Simulation summary

Within DFT (PBE), Cs3RbCl4 (Cmmm) (-1% uniaxial strain along [010]) is found to have a lattice constant a of 8.314 Å, a lattice constant b of 16.43 Å, a lattice constant c of 4.153 Å, a density of 3.665 g/cm³, a mean distance to the nearest neighbour of 3.549 Å and a shortest distance from Cl to its first shell of neighbours of 3.529 Å.